P-type conduction in CuGePS in R3m was studied in r2SCAN+SOC (remark: The undoped crystal's own electrons and holes change the coefficient by 10 μV/K or more up to 10¹⁹ per cm³ at 300 K, up to 10²⁰ at 600 K and up to 10²⁰ at 900 K, and the second set's often at heavier doping and lower temperature too. Those values, of which some even have their sign reversed, hang on the gap, and on giving electrons and holes the same relaxation time. r2SCAN usually makes a gap too narrow. HSE06 gives these bands a gap of 0.63 eV), where its Seebeck coefficient α for a doping density of 1e+18/cm³ at 300 K equals -70 μV/K, its Seebeck coefficient α for a doping density of 1e+19/cm³ at 300 K equals 19 μV/K, its Seebeck coefficient α for a doping density of 1e+20/cm³ at 300 K equals 134 μV/K and its Seebeck coefficient α for a doping density of 1e+21/cm³ at 300 K equals 39 μV/K.